Computed values

Formula, Space group, Functional, Result
KSrMnBr5, C2/c, r2SCAN+U+rVV10, average Bader charge of K 0.87 e; average Bader charge of Sr 1.59 e; average Bader charge of Mn 1.32 e; average Bader charge of Br -0.76 e
Sr3CaPd, C2/m, r2SCAN, average Bader charge of Sr 0.62 e; average Bader charge of Ca 0.91 e; average Bader charge of Pd -2.77 e
La4CeTh3N8, R-3m, r2SCAN, average Bader charge of La 1.63 e; average Bader charge of Ce 1.77 e; average Bader charge of Th 2.21 e; average Bader charge of N -1.86 e
C4H7ClN2Na2O4S, Imma, r2SCAN+rVV10, average Bader charge of Na 0.89 e; average Bader charge of C 0.83 e; average Bader charge of O -1.29 e; average Bader charge of N -1.33 e; average Bader charge of H 0.50 e; average Bader charge of S -0.01 e
VCrAl, I4mm, r2SCAN, average Bader charge of V 0.29 e; average Bader charge of Cr -0.51 e; average Bader charge of Al 0.22 e
LaMoO4F, C2/m, r2SCAN, average Bader charge of La 2.33 e; average Bader charge of Mo 2.74 e; average Bader charge of O -1.07 e; average Bader charge of F -0.78 e
La2Pt6ZnP, Pmmn, r2SCAN, average Bader charge of La 1.75 e; average Bader charge of Pt -0.67 e; average Bader charge of Zn 0.40 e; average Bader charge of P 0.13 e
Y3Mg3PtGa2, P-62m, r2SCAN, average Bader charge of Y 1.56 e; average Bader charge of Mg 1.41 e; average Bader charge of Pt -3.69 e; average Bader charge of Ga -2.60 e
Sc3Ta3Ru10B4, Amm2, r2SCAN, average Bader charge of Sc 1.61 e; average Bader charge of Ta 1.32 e; average Bader charge of Ru -0.75 e; average Bader charge of B -0.32 e
Zr3Ni4Sb4, I-42m, r2SCAN, average Bader charge of Zr 1.57 e; average Bader charge of Ni -0.71 e; average Bader charge of Sb -0.47 e
Sr2MnRh4Ge3, P-4m2, r2SCAN, average Bader charge of Sr 1.39 e; average Bader charge of Mn 0.67 e; average Bader charge of Rh -0.85 e; average Bader charge of Ge -0.02 e
Y(SeO4)Cl, C2/m, r2SCAN, average Bader charge of Y 2.33 e; average Bader charge of Se 3.07 e; average Bader charge of Cl -0.73 e; average Bader charge of O -1.17 e